Q: What does DFT-r2SCAN give for Ba3 In2 O6 (I4/mmm, tetragonal)?
A: The average linear TEC at T = 100 K is 9.0 ppm/K, the average linear TEC at T = 200 K is 12.1 ppm/K, the average linear TEC at room temperature is 13.3 ppm/K, the average linear TEC at T = 400 K is 13.9 ppm/K, the average linear TEC at T = 500 K is 14.2 ppm/K and the average linear TEC at T = 700 K is 14.5 ppm/K.